{"formula": "SiOCH, modeled as methylated amorphous SiO2 with 2.8 Si-CH3 and 1.4 OH per nm²", "case": "tricarbonyl(1,3-cyclohexadiene)ruthenium adsorbed on a full inhibitor layer of acetic acid (bound by AcOH + OH* → C2H3O2* + H2O; 0.7 per nm²), at a gas pressure of 10 Pa, in a 1.45 nm² simulation cell", "xc": "transition-state theory on HSE06-D3(BJ)//r²SCAN+rVV10", "remark": "not checked against measurements; one patch of a glass that a learned potential made; the slab may have a lower form; with estimated vibrations", "log10 of the equilibrium fractional coverage by the intact molecule, ignoring reactions (250 °C)": -8.6}